Calculated properties

compound & symmetry & case & functional & wavenumber of the lowest-lying optical phonon at the Brillouin zone centre (negative if imaginary) [1/cm] \\
\hline
Nb$_{9}$Fe$_{2}$Ru & C2/m & +2% biaxial strain in the (001) plane, other dimensions held & DFT (r2SCAN) & 94.77 \\